First-principles data

| Compound | Space group | Functional | Result |
|---|---|---|---|
| rutile niobium dioxide | - | G0W0 from r2SCAN | λ_IMFP of electrons at an energy of 5 eV (G0W0) 0.6 nm |
| copper(II) selenide | F-43m | G0W0 from r2SCAN | λ_IMFP of electrons at an energy of 5 eV (G0W0) 4.3 nm; τ_h at 2 eV (G₀W₀) 2.5 fs; inelastic scattering length of holes at 2 eV in the G0W0 approximation 0.6 nm |
| STeTi | P3m1 | G0W0 from r2SCAN | λ_IMFP of electrons at an energy of 5 eV (G0W0) 1.2 nm; τ_h at 2 eV (G₀W₀) 6.5 fs; inelastic scattering length of holes at 2 eV in the G0W0 approximation 3.1 nm |